Calculated properties

r²SCAN+rVV10//rev-vdW-DF2 predicts that bond cleavage in MoCl2* yielding MoCl* and Cl* on the Mo/N-terminated (001) facet of β-phase Mo2N (remark: this method puts whole depositions too far uphill) has a reaction energy E_rxn, non-interacting separate adsorbates of 0.36 eV. optB88-vdW//rev-vdW-DF2 gives the reaction BN* → B* + N* on Rh(111) (remark: not checked against measurements) a reaction energy E_rxn, non-interacting separate adsorbates of -0.20 eV. rev-vdW-DF2//r²SCAN+rVV10 gives the reaction O-H* + CoCp2 → O-Co(C5H5)* + CpH (CoCp2 = bis(cyclopentadienyl)cobalt) on amorphous SiO2 surface with an OH density of 4.1 nm⁻² (1.45 nm² supercell) (remark: not checked against measurements; its electronic state is in doubt; one patch of a glass that a learned potential made; other bonds change too; the slab has a lower form) a reaction energy including product desorption, relative to the separated reactants of 1.03 eV and an energy of desorption of the volatile product of 1.53 eV. rev-vdW-DF2//r²SCAN+rVV10 predicts that the reaction Zr(NMe2)4 → ZrC8H24N4* (in which the surface's N-Si bond parts; Zr(NMe2)4 = tetrakis(dimethylamido)zirconium) on non-crystalline Si3N4 with 4.3 surface NH2 and 4.3 surface NH per square nanometer (1.16 nm² supercell) (remark: not checked against measurements; its edge-sharing tetrahedra may be unusually reactive; one patch of a glass that a learned potential made; other bonds change too; the slab has a lower form) has a reaction energy to the adsorbed products relative to the separated reactants (annealed surface) of -1.78 eV. rev-vdW-DF2//r²SCAN+rVV10 predicts that the reaction Mo(NMe2)4 → C8H23MoN4* + H* (by C-H scission; Mo(NMe2)4 = tetrakis(dimethylamido)molybdenum) at a full inhibitor layer of acetic acid (bound by AcOH → C2H3O* + O* + ½ H2; 3.9 per nm²) on clean Mo(110) (1.54 nm² supercell) (remark: not checked against measurements; a product has no bond to the surface, and might desorb) has a ΔE, separated reactants → adsorbed products of -0.41 eV. r²SCAN+rVV10//rev-vdW-DF2 gives the reaction SiHCl(a) → SiH(a) + Cl(a) on PtSi(011), Si termination, b < a < c axis convention (remark: not checked against measurements) a reaction energy E_rxn, non-interacting separate adsorbates of -0.53 eV. HSE06-D3(BJ)//r²SCAN+rVV10 gives the reaction H* + H* → H2(g) (recombinative desorption) at two neighbouring rebonded atoms at a step's foot (Si-H and Ge-H) on otherwise clean Si(001)-2×1 with rebonded SB steps (4.73 nm² cell) (remark: not checked against measurements; a structure isn't fully relaxed; the steps were kept buckled, though a level form with spins is lower in some methods) a reaction energy to the separated products of 1.76 eV, a reaction energy, final state = products on the surface before desorption of 1.64 eV and an energy required to desorb the gaseous product of 0.12 eV. RPBE//r²SCAN+rVV10 gives the etch step *WI + *I → WI2(g) (the W is an adatom, and takes I from the terrace) on W(110) with 3.5×10¹⁴ cm⁻² I adsorbed on the terrace (1.13 nm² surface cell) (remark: not checked against measurements; another form of the site takes a further ligand with no barrier) a ΔE_r for forming the adsorbed products, before they desorb of -0.14 eV and an energy change to the adsorbed product in its lowest-energy binding mode found of -0.31 eV. RPBE//rev-vdW-DF2 gives dissociation of adsorbed CH3CHCH into CH3CHC* and H* on Al-terminated θ-CuAl2(001) (remark: not checked against measurements) a reaction energy E_rxn, non-interacting separate adsorbates of 0.71 eV. rev-vdW-DF2//r²SCAN+rVV10 gives the etch step (*NH)(*O)SiF2 + HF(g) + H2O(g) → (*O)SiF3···*NH2 + H2O(g) (HF adding across the Si-N back bond, with H2O as the proton's relay; once the site has reacted with 1 HF) on amorphous Si2N2O with 1.7 × 10¹⁴ NH2/cm², 3.4 × 10¹⁴ OH/cm² and 3.4 × 10¹⁴ NH/cm² (site: Si, initial bonds (Å): F 1.58, F 1.60, O 1.62, N 1.68, cell area (nm²): 1.18) (remark: not checked against measurements; its edge-sharing tetrahedra may be unusually reactive; one patch of a glass that a learned potential made; one site of one small amorphous model; other bonds change too; the surface is metastable, as it has a lower form) an energy of reaction for infinitely separated reactants and products of -0.76 eV, an energy of reaction from infinitely separated reactants to surface-bound products prior to desorption of -1.34 eV and an E_des of the gaseous product of 0.58 eV. rev-vdW-DF2 predicts that the reaction Sc(Me-amd)* → Sc(CH3NC(CH3)NCH2)* + H* on Al/Sc-terminated Al3Sc(111) (Me-amd: N,N'-dimethylacetamidinate) (remark: this method puts whole depositions too far uphill) has a reaction energy E_rxn, non-interacting separate adsorbates of 0.07 eV. RPBE//rev-vdW-DF2 gives H abstraction from adsorbed BH2OC(CH3)(CHC(CH3)(O)), giving BHOC(CH3)(CHC(CH3)(O))* + H*, on Ru(10-15) (remark: not checked against measurements) a reaction energy E_rxn, non-interacting separate adsorbates of -0.40 eV. optB88-vdW//r²SCAN+rVV10 predicts that the reaction [C4H9S]* + Ti(NMe2)4 → NMe2* + [C4H9S]Ti(NMe2)3 (Ti(NMe2)4 = tetrakis(dimethylamido)titanium) at a full inhibitor layer of butanethiol (bound by BuSH + OH* → C4H9S* + H2O; 2.7 per nm²) on amorphous TiO2 surface with an OH density of 4.1 nm⁻² (1.46 nm² supercell) (remark: not checked against measurements; one patch of a glass that a learned potential made) has a reaction energy including product desorption, relative to the separated reactants of 0.37 eV. rev-vdW-DF2 on r²SCAN+rVV10 geometries predicts that the reaction Si-O + H2O → Si-OH + H-O of one molecule with one Si-O bond in organosilicate glass (SiCOH) with two methyl groups to three Si (modelled as Si27C18O45H54) (at one 1.61 Å bond picked as typical, with the attacked Si bonded to 4 O, and the leaving O to 2 Si at an angle of 145° to the bond) (remark: the same calculation in r2SCAN+rVV10 missed its lab check on reaction energies; the glass is a bond-switching model) has an overall reaction energy from the free gas molecule and guest-free glass to the product (negative if downhill) of 0.07 eV. RPBE//rev-vdW-DF2 gives the reaction Ti(N(CH3)2)4* → Ti(CH3NCH2)(N(CH3)2)3* + H* on Al-terminated γ-TiAl(110) (remark: this method puts whole depositions too far uphill) a reaction energy E_rxn, non-interacting separate adsorbates of 0.42 eV. optB88-vdW//rev-vdW-DF2 predicts that bond scission in C2H5* to give CH3* and CH2* on NiSi(010) with a mixed Ni–Si termination (axis convention b < a < c) (remark: not checked against measurements) has a reaction energy E_rxn, non-interacting separate adsorbates of -0.39 eV. optB88-vdW//rev-vdW-DF2 predicts that H* + TaCl2* → HCl* + TaCl* on Si-terminated TaSi2(10-12) (remark: this method puts whole depositions too far uphill) has a reaction energy E_rxn, non-interacting separate adsorbates of 1.33 eV. HSE06-D3(BJ)//r²SCAN+rVV10 gives the etch step *HfBr2 + HBr(g) → *HfBr2-Br + H (on 1 O) (HBr splitting its H-Br bond; once the site has reacted with 2 HBr) on bare (001) surface of monoclinic HfO2 (1.06 nm² surface cell) (remark: not checked against measurements; other bonds change too; the product isn't quite the equation's; the surface is metastable, as it has a lower form) an energy of the product relative to the separated reactants of -1.52 eV. RPBE//r²SCAN+rVV10 predicts that the ligand transfer Cl* + H(Me2amd) → Me2amd* + HCl (Me2amd = N,N'-dimethylacetamidinate), which hands Me2amd to a top Cu atom (originally bonded to 3 Cl) on CuCl(110) (1.60 nm² cell) (remark: not checked against measurements; the product has a lower form; the whole slab distorted, so it may not be the real surface) has a reaction energy at infinite separation of both reactants and products of 0.80 eV and an E_des(product) of -0.16 eV. RPBE//rev-vdW-DF2 gives the decomposition of SiH2N(CH3)2* into SiHN(CH3)2* and H* over Si/Ti-terminated TiSi2(131) in the C54 phase (lattice constants ordered a < b < c) (remark: not checked against measurements) a reaction energy E_rxn, non-interacting separate adsorbates of -0.01 eV. rev-vdW-DF2//r²SCAN+rVV10 gives the etch step *NbO + *Cl → NbOCl(g) (the Nb is an adatom, and takes Cl from the terrace) on Nb(110) with 3.3×10¹⁴ cm⁻² Cl adsorbed on the terrace (1.23 nm² surface cell) (remark: not checked against measurements; its electronic state is in doubt) a ΔE_r for forming the adsorbed products, before they desorb of 0.25 eV and an energy change to the adsorbed product in its lowest-energy binding mode found of -0.15 eV. rev-vdW-DF2 on r²SCAN+rVV10 geometries predicts that the reaction Si-CH3 + HCl → Si-Cl + CH4 of one molecule with one Si-CH3 bond in organosilicate glass (SiCOH) with CH3/Si = 1 (Si22C22O33H66 model) (averaged over 3 representative bonds) (remark: the same calculation in r2SCAN+rVV10 missed its lab check on reaction energies; the glass is a bond-switching model) has an energy of reaction (referenced to the free gas and pristine glass, with the byproduct desorbed to the gas phase, negative when favorable) of -1.04 eV. rev-vdW-DF2 gives the dissociation of adsorbed CCHCHCHC into adsorbed CHCHC and CHC on the Al-terminated Al3Ta(110) surface (remark: not checked against measurements) a reaction energy E_rxn, non-interacting separate adsorbates of 0.45 eV. RPBE//rev-vdW-DF2 predicts that the reaction Co(NO)* → Co* + NO* on Co/Si-terminated CoSi(100) precovered with 15.4 Si per nm² (surface cell area 1.17 nm²) (remark: this method puts whole depositions too far uphill; the surface itself rearranges; the layer rearranges into a higher form than its reference, and a lower one may exist) has a reaction energy E_rxn, non-interacting separate adsorbates of -0.58 eV.